At the ωB97X-D3(BJ) level, the Pt(CH2CHCH2)Cl···Si(CH2CHCH2)(CH3)3 product complex formed by gas-phase ligand exchange between Pt(CH2CHCH2)2 and SiCl(CH3)3 (singlet state) shows an entropy with respect to the infinitely separated reactants (298 K, 1 bar) of -165.5 J/(mol K) and a Σq_Hirshfeld (atoms of reactant 1) of 0.29 e.
According to ωB97X-D3(BJ), the HfClF3···SiF(CH3)3 product complex formed by gas-phase ligand exchange between HfF4 and SiCl(CH3)3 (singlet state) has an entropy with respect to the infinitely separated reactants (298 K, 1 bar) of -141.2 J/(mol K) and a Σq_Hirshfeld (atoms of reactant 1) of -0.11 e.
At the ωB97X-D3(BJ) level, the reactant complex of the gas-phase protolysis Mo(NH2)F5 + NH3 → Mo(NH2)2F4 + HF (singlet) shows an entropy with respect to the infinitely separated reactants (298 K, 1 bar) of -157.0 J/(mol K) and a Σq_Hirshfeld (atoms of reactant 1) of -0.26 e.
At the ωB97X-D3(BJ) level, the reactant complex of the gas-phase protolysis Al(CH3)2Cl + H2O2 → Al(CH3)(OOH)Cl + CH4 (singlet) shows an entropy with respect to the infinitely separated reactants (298 K, 1 bar) of -164.8 J/(mol K) and a Σq_Hirshfeld (atoms of reactant 1) of -0.20 e.
According to ωB97X-D3(BJ), the pre-reaction complex of the gas-phase protolysis AlFI2 + HI → AlI3 + HF (singlet state) has an entropy with respect to the infinitely separated reactants (298 K, 1 bar) of -122.9 J/(mol K) and a Σq_Hirshfeld (atoms of reactant 1) of -0.30 e.
According to ωB97X-D3(BJ), the reactant complex (RC) for the ligand-exchange reaction InHF2 + BH3 → InH2F + BH2F in the gas phase (singlet state) has an entropy with respect to the infinitely separated reactants (298 K, 1 bar) of -138.4 J/(mol K), an In–B distance for the extra bond between the two reactants of 2.31 Å, a MBO of the extra In–B bond between the two reactants of 0.40, a H–B distance for the extra bond between the two reactants of 1.30 Å, a MBO of the extra H–B bond between the two reactants of 0.59 and a Σq_Hirshfeld (atoms of reactant 1) of 0.17 e.
At the ωB97X-D3(BJ) level, the reactant complex of the gas-phase reaction MoO2(acac)2 + cyclo[NHSiH2NHSiH2] → MoO2(NHSiH2NHSiH2OC(CH3)(CHC(O)(CH3)))(acac) (singlet; second reactant: a molecular model of a silazane ring of two Si; surface modeled: silicon nitride; acac: acetylacetonate) (remark: a structure keeps a stray imaginary mode) shows an entropy with respect to the infinitely separated reactants (298 K, 1 bar) of -167.1 J/(mol K).
At the ωB97X-D3(BJ) level, the product complex (PC) of the gas-phase silylation reaction Ta(N(CH3)2)5 + SiH2Cl2 → Ta(N(CH3)2)4(SiHCl2) + HN(CH3)2 (singlet state) shows an entropy with respect to the infinitely separated reactants (298 K, 1 bar) of -206.0 J/(mol K) and a Σq_Hirshfeld (atoms of reactant 1) of 0.20 e.
According to ωB97X-D3(BJ), the MoH3Cl···AlH2Cl product complex formed by gas-phase ligand exchange between MoH2Cl2 and AlH3 (in the S = 1 spin state) has an entropy with respect to the infinitely separated reactants (298 K, 1 bar) of -140.6 J/(mol K), a Mo–Al distance for the extra bond between the two reactants of 2.61 Å, a MBO of the extra Mo–Al bond between the two reactants of 0.58, a Mo–H distance for the extra bond between the two reactants of 1.74 Å, a MBO of the extra Mo–H bond between the two reactants of 0.62 and a H–Al distance for the extra bond between the two reactants of 1.74 Å.
According to ωB97X-D3(BJ), the pre-reaction complex of the gas-phase protolysis SnClF + HF → SnF2 + HCl (singlet state) has an entropy with respect to the infinitely separated reactants (298 K, 1 bar) of -118.9 J/(mol K) and a Σq_Hirshfeld (atoms of reactant 1) of -0.05 e.
According to ωB97X-D3(BJ), the reactant complex of the gas-phase protolysis MoO2(NH2)Cl + NH3 → MoO2(NH2)2 + HCl (singlet) has an entropy with respect to the infinitely separated reactants (298 K, 1 bar) of -143.7 J/(mol K) and a Σq_Hirshfeld (atoms of reactant 1) of -0.23 e.
According to ωB97X-D3(BJ), the reactant complex of the gas-phase ligand exchange Rh(hfac)(CO)2 + AlCl3 → RhCl(CO)2 + Al(hfac)Cl2 (singlet; hfac: hexafluoroacetylacetonate) has an entropy with respect to the infinitely separated reactants (298 K, 1 bar) of -170.1 J/(mol K) and a Σq_Hirshfeld (atoms of reactant 1) of 0.31 e.
According to ωB97X-D3(BJ), the Ti(CH3)3I···Al(CH3)2I product complex formed by gas-phase ligand exchange between Ti(CH3)2I2 and Al(CH3)3 (singlet state) has an entropy with respect to the infinitely separated reactants (298 K, 1 bar) of -170.9 J/(mol K), an I–Al distance for the extra bond between the two reactants of 2.64 Å, a MBO of the extra I–Al bond between the two reactants of 0.59 and a Σq_Hirshfeld (atoms of reactant 1) of 0.09 e.
At the ωB97X-D3(BJ) level, the reactant complex of the gas-phase protolysis Ta(CH3)3Cl2 + HCOOH → Ta(HCOO)(CH3)2Cl2 + CH4 (singlet) shows an entropy with respect to the infinitely separated reactants (298 K, 1 bar) of -165.2 J/(mol K), a Cl–H distance for the extra bond between the two reactants of 2.14 Å, a MBO of the extra Cl–H bond between the two reactants of 0.12 and a Σq_Hirshfeld (atoms of reactant 1) of -0.13 e.
According to ωB97X-D3(BJ), the reactant complex of the gas-phase abstraction RhH(PF3)4 + CH3 → Rh(PF3)4 + CH4 (doublet) has an entropy with respect to the infinitely separated reactants (298 K, 1 bar) of -112.2 J/(mol K), a Σq_Hirshfeld (atoms of reactant 1) of 0.00 e and a net spin population (α − β) on the first reactant moiety of 0.07.
According to ωB97X-D3(BJ), the prereaction adduct in the vapor-phase silylation RhCl3 + Si2Cl6 → Rh(SiCl3)Cl2 + SiCl4 (singlet state) (remark: a ground state's spin is unsure) has an entropy with respect to the infinitely separated reactants (298 K, 1 bar) of -191.4 J/(mol K).
At the ωB97X-D3(BJ) level, the pre-reaction complex of the gas-phase protolysis Al(CH3)3 + CH3CH2OH → Al(CH3CH2O)(CH3)2 + CH4 (singlet state) shows an entropy with respect to the infinitely separated reactants (298 K, 1 bar) of -160.4 J/(mol K) and a Σq_Hirshfeld (atoms of reactant 1) of -0.30 e.
According to ωB97X-D3(BJ), an intermediate of the gas-phase silylation Pt(CH3)2(cod) + SiH2Cl2 → Pt(SiHCl2)(CH3)(cod) + CH4 (singlet, whose only reacting bonds are the old Pt-C and the new Pt-Si; cod: 1,5-cyclooctadiene) has an entropy with respect to the infinitely separated reactants (298 K, 1 bar) of -183.9 J/(mol K), a Pt–H distance for the extra bond between the two reactants of 1.61 Å, a MBO of the extra Pt–H bond between the two reactants of 0.73 and a Σq_Hirshfeld (atoms of reactant 1) of 0.23 e.
At the ωB97X-D3(BJ) level, the reactant complex for oxidative addition of H2S to Ir(acac)(CO) in the gas phase, giving IrH(acac)(SH)(CO) (singlet; acac: acetylacetonate) shows an entropy with respect to the infinitely separated reactants (298 K, 1 bar) of -149.8 J/(mol K) and a Σq_Hirshfeld (atoms of reactant 1) of -0.24 e.
According to ωB97X-D3(BJ), the SiH(CH3)3···Al(CH3)2Cl product complex formed by gas-phase ligand exchange between SiHCl(CH3)2 and Al(CH3)3 (singlet state) has an entropy with respect to the infinitely separated reactants (298 K, 1 bar) of -162.3 J/(mol K), a Si–Al distance for the extra bond between the two reactants of 3.17 Å, a MBO of the extra Si–Al bond between the two reactants of 0.12, a H–Al distance for the extra bond between the two reactants of 1.89 Å, a MBO of the extra H–Al bond between the two reactants of 0.22 and a Σq_Hirshfeld (atoms of reactant 1) of -0.02 e.